First-principles data

Crystal & Space group & Functional & Remark & Hole mass (harmonic mean over directions) [m_e] \\
\hline
MgCd3S2Se2 & R3m & r2SCAN+D3(BJ)-ATM & - & 0.383 \\
Zn$_5$SSe$_2$Te$_2$ & I$\bar{4}$m2 & r2SCAN & - & 0.299 \\
Cu2InAlS2Se2 & C2 & PBEsol & - & 0.275 \\
HfZrS6 & Pm & LDA & - & 0.650 \\
Mg$_2$Al$_2$Se$_3$Te$_2$ & P$\bar{3}$m1 & LDA & - & 0.804 \\
Al$_3$GaSe$_2$S$_2$Te$_2$ & P1 & PBEsol & doubtful & 1.680 \\
Pb$_2$Sn$_2$Se$_2$STe & Amm2 & r2SCAN+rVV10+SOC & - & 0.155 \\
Hf$_2$Zr$_3$S$_7$Se$_3$ & Cm & MS0 & - & 0.345 \\
RbNaMgO$_2$ & C2/c & HLE16 & - & 6.238 \\
CsLuTe$_2$ & R$\bar{3}$m & r2SCAN & - & 0.344 \\
Mg6S5Se & C222 & HSE06 & doubtful & 0.685 \\
CdSn$_2$O$_2$Br$_2$ & C2/m & r2SCAN+rVV10 & - & 1.052 \\